First-principles data

Q: What does optB88-vdW give for the (101) surface plane of Li2O in P4_2/mnm, #136 (slab thickness = 10.0 Å)?
A: The electron affinity is 0.9 eV.

Q: What does LDA give for the (100) surface of InSeO3F in P21/m (8.4 Å film)?
A: The electron affinity is 5.4 eV.